DFT results

silicon, Sb-vacancy complex (Sb_Si–V_Si), charge 0, spin 1/2, about Cs symmetry, nucleus: Si with 3 Si at 2.34 to 2.35 Å, with the most spin
functional: DFT-HSE06
remark: the ground state is unsure
net spin on the atom (in its Voronoi cell): 0.522 electrons
net s spin on the atom (in its PAW sphere): 0.037 electrons
net p spin on the atom (in its PAW sphere): 0.174 electrons
net d spin on the atom (in its PAW sphere): -0.001 electrons